We ran DFT-PBEsol on the NbPSe(100) surface (Immm, orthorhombic) (thickness t = 3.4 Å) and found that its mean distance to the nearest neighbour is 2.411 Å, its distance between the film's outermost nuclei is 2.987 Å and its shortest distance between two atoms is 2.283 Å. We ran DFT-PBEsol on the Pd4Ni2Si3(010) surface (Amm2, orthorhombic) (thickness t = 15.9 Å) and found that its mean distance to the nearest neighbour is 2.346 Å, its distance between the film's outermost nuclei is 14.67 Å and its shortest distance between two atoms is 2.271 Å. We ran DFT-PBE on the ordered NbW0.5Mo0.5(010) surface (Cmm2, orthorhombic) (thickness t = 4.6 Å) and found that its mean distance to the nearest neighbour is 2.647 Å, its distance between the film's outermost nuclei is 2.334 Å and its shortest distance between two atoms is 2.506 Å. When a nanosheet of rhombohedral Sb2Se3 (R-3m, rhombohedral) (layer number N = 1) is calculated with PBE+D3(BJ), the mean distance to the nearest neighbour is 2.832 Å, the height between the outermost atoms is 6.900 Å and the lattice constant a is 4.005 Å. We ran DFT (LDA) on the (11-20) surface of Hf3TiC4 (R-3m) (6.4 Å film) and found that its mean distance to the nearest neighbour is 2.091 Å, its distance between the film's outermost nuclei is 4.660 Å and its shortest distance between two atoms is 2.009 Å. We ran DFT-PBEsol on the InGa5N6(10-10) surface (P31m, trigonal) (thickness t = 14.6 Å) and found that its mean distance to the nearest neighbour is 1.929 Å, its distance between the film's outermost nuclei is 13.40 Å and its shortest distance between two atoms is 1.831 Å. When the ordered IrPdGe0.5Si0.5(11-20) surface (P3m1, trigonal) (thickness t = 4.1 Å) is calculated with DFT-PBE, the mean distance to the nearest neighbour is 2.421 Å, the distance between the film's outermost nuclei is 2.252 Å and the shortest distance between two atoms is 2.367 Å. When the (001) surface of WGe2 (I4/mmm) (12.3 Å film) is calculated with DFT-PBEsol, the mean distance to the nearest neighbour is 2.677 Å, the distance between the film's outermost nuclei is 10.97 Å and the shortest distance between two atoms is 2.659 Å. When the ordered ZnSe0.5Te0.5(11-20) surface (P3m1, trigonal) (thickness t = 6.3 Å) is calculated with DFT-PBE, the mean distance to the nearest neighbour is 2.481 Å, the distance between the film's outermost nuclei is 4.725 Å and the shortest distance between two atoms is 2.405 Å. We ran DFT-PBEsol on the (11-20) surface of ScNbC2 (R-3m) (4.8 Å film) and found that its mean distance to the nearest neighbour is 2.160 Å, its distance between the film's outermost nuclei is 3.131 Å and its shortest distance between two atoms is 2.117 Å. We ran DFT-PBE on the NbC(10-10) surface (P63/mmc, hexagonal) (thickness t = 8.1 Å) and found that its mean distance to the nearest neighbour is 2.184 Å, its distance between the film's outermost nuclei is 6.655 Å and its shortest distance between two atoms is 2.150 Å. We ran DFT-PBEsol on the (11-20) surface of Al2O3 (R-3) (9.6 Å film) and found that its mean distance to the nearest neighbour is 1.814 Å, its distance between the film's outermost nuclei is 9.085 Å and its shortest distance between two atoms is 1.709 Å. We ran DFT-PBE on the Co6Pd(100) surface (C2/m, monoclinic) (thickness t = 8.4 Å) and found that its mean distance to the nearest neighbour is 2.429 Å, its distance between the film's outermost nuclei is 7.649 Å and its shortest distance between two atoms is 2.362 Å. We ran DFT-PBEsol on the (11-20) surface of NiAs-type CrTe (P63/mmc) (10.1 Å film) and found that its mean distance to the nearest neighbour is 2.688 Å, its distance between the film's outermost nuclei is 8.181 Å and its shortest distance between two atoms is 2.642 Å. We ran DFT-PBE on the HfPtSi(110) surface (F-43m, cubic) (thickness t = 6.5 Å) and found that its mean distance to the nearest neighbour is 2.546 Å, its distance between the film's outermost nuclei is 4.441 Å and its shortest distance between two atoms is 2.464 Å. When the (11-20) surface of CdHgSeTe (P3m1) (4.5 Å film) is calculated with DFT-PBE, the mean distance to the nearest neighbour is 2.653 Å, the distance between the film's outermost nuclei is 3.005 Å and the shortest distance between two atoms is 2.599 Å. When the Cd3Se2S(100) surface (Imm2, orthorhombic) (thickness t = 8.6 Å) is calculated with DFT-PBE, the mean distance to the nearest neighbour is 2.561 Å, the distance between the film's outermost nuclei is 6.987 Å and the shortest distance between two atoms is 2.499 Å. We ran DFT-PBE on the C54-TiSi2(100) surface (thickness t = 4.8 Å) and found that its mean distance to the nearest neighbour is 2.461 Å, its distance between the film's outermost nuclei is 3.467 Å and its shortest distance between two atoms is 2.438 Å. We ran DFT-PBE on the (110) surface of fcc Ir (Fm-3m) (5.5 Å film) and found that its mean distance to the nearest neighbour is 2.573 Å, its distance between the film's outermost nuclei is 3.751 Å and its shortest distance between two atoms is 2.573 Å. When the Nb2CO2Se(100) surface (P21, monoclinic) (thickness t = 16.3 Å) is calculated with DFT-PBEsol, the mean distance to the nearest neighbour is 2.031 Å, the distance between the film's outermost nuclei is 18.53 Å and the shortest distance between two atoms is 1.879 Å. When the B2 W0.5Mo0.5(110) surface (thickness t = 8.9 Å) is calculated with DFT (r2SCAN), the mean distance to the nearest neighbour is 2.670 Å, the distance between the film's outermost nuclei is 6.601 Å and the shortest distance between two atoms is 2.658 Å. We ran DFT-PBE on the NbRu2Al(110) surface (Fm-3m, cubic) (thickness t = 4.4 Å) and found that its mean distance to the nearest neighbour is 2.532 Å, its distance between the film's outermost nuclei is 2.294 Å and its shortest distance between two atoms is 2.494 Å. When a nanosheet of ordered TaSe0.5S1.5 is calculated with DFT-PBEsol, the mean distance to the nearest neighbour is 2.476 Å, the height between the outermost atoms is 3.447 Å, the lattice constant a is 6.642 Å, the lattice constant b is 11.55 Å, the mean distance from S to its 3 nearest neighbours is 2.456 Å and the mean distance from Se to its 3 nearest neighbours is 2.600 Å. When the epsilon-AuSn2(100) surface (thickness t = 6.9 Å) is calculated with DFT-PBEsol, the mean distance to the nearest neighbour is 2.720 Å, the distance between the film's outermost nuclei is 5.293 Å and the shortest distance between two atoms is 2.697 Å. We ran DFT-PBE on the PtNi2(010) surface (P21/m, monoclinic) (thickness t = 5.3 Å) and found that its mean distance to the nearest neighbour is 2.460 Å, its distance between the film's outermost nuclei is 3.933 Å and its shortest distance between two atoms is 2.431 Å. We ran DFT-PBEsol on the TiNbN2(001) surface (I41/amd, tetragonal) (thickness t = 8.6 Å) and found that its mean distance to the nearest neighbour is 2.107 Å, its distance between the film's outermost nuclei is 6.781 Å and its shortest distance between two atoms is 2.032 Å. When the AgAl3(100) surface (C2/m, monoclinic) (thickness t = 14.3 Å) is calculated with DFT-PBE, the mean distance to the nearest neighbour is 2.794 Å, the distance between the film's outermost nuclei is 11.99 Å and the shortest distance between two atoms is 2.788 Å. We ran DFT-PBE on a nanosheet of ordered Sn0.5Si0.25Ge0.25S2 and found that its mean distance to the nearest neighbour is 2.414 Å, its height between the outermost atoms is 2.910 Å, its lattice constant a is 7.070 Å, its lattice constant b is 12.30 Å and its mean distance from S to its 3 nearest neighbours is 2.491 Å. We ran DFT-PBE on the monoclinic ZrO2(010) surface (thickness t = 5.2 Å) and found that its mean distance to the nearest neighbour is 1.980 Å, its distance between the film's outermost nuclei is 4.154 Å and its shortest distance between two atoms is 1.935 Å. When the (10-10) surface of TaNb2N3 (R32) (5.9 Å film) is calculated with DFT-PBE, the mean distance to the nearest neighbour is 2.118 Å, the distance between the film's outermost nuclei is 4.253 Å and the shortest distance between two atoms is 2.046 Å. We ran DFT-PBE on the (110) surface of Ti2GaAl (P4/mmm) (4.0 Å film) and found that its mean distance to the nearest neighbour is 2.757 Å, its distance between the film's outermost nuclei is 2.046 Å and its shortest distance between two atoms is 2.697 Å. We ran DFT-PBE on the LaNiAlSb(100) surface (Pmn21, orthorhombic) (thickness t = 4.2 Å) and found that its mean distance to the nearest neighbour is 2.523 Å, its distance between the film's outermost nuclei is 3.267 Å and its shortest distance between two atoms is 2.402 Å.